{"formula": "monoclinic InCd2NaSeS3", "sg": "Cm", "xc": "PBEsol", "enthalpy of formation [eV/atom]": -0.7}
{"formula": "Zn3STe2", "sg": "P3m1", "xc": "Stillinger-Weber (force field)", "incompressibility [GPa]": 83}